DFT results

We ran RPBE on interstitial O at the asymmetric 35.4° grain boundary (1 -4 1)/(-11 -4 5) (Σ27) in fcc Ir (site ranked 1 of 123 from the most stable by a learned potential, 1.06 solute atoms per nm²) (remark: not checked against measurements) and found that its solute energy relative to that at its most favourable site in bulk Ir (negative values indicate a segregation tendency) is -2.52 eV.